With DFT (PBEsol), we obtain for baddeleyite-type TiO2 (P21/c) (-0.8% isotropic strain within the (001) plane) a longest O bond length in the first coordination shell of 2.158 Å and a strain perpendicular to the (001) plane of 0.638 %.
With DFT (r2SCAN), we obtain for monoclinic InCu7O4 (C2/m) (+0.75% isotropic strain within the (001) plane) a longest O bond length in the first coordination shell of 1.859 Å and a strain perpendicular to the (001) plane of -1.234 %.
With DFT (PBEsol), we obtain for orthorhombic CsCuO2 (Cmcm) a longest O bond length in the first coordination shell of 1.827 Å.
With DFT (PBEsol), we obtain for monoclinic KLiMn3O6 (C2) (external pressure of 8 GPa) a longest O bond length in the first coordination shell of 2.124 Å and a volume strain ε_V of -8.469 %.